First-principles data

## rutile (TiO2), neutral O interstitial, 24-atom cell, O-rich
DFT (PBEsol) results
ΔEf: 1.78 eV

## ordered LiTa0.5Nb0.5O3 (R3, no. 146), neutral Li-on-Ta antisite defect, 40-atom cell, from the pure elements
optB88-vdW results
remark: doubtful: it includes the strain energy of another functional's geometry
ΔEf: 12.51 eV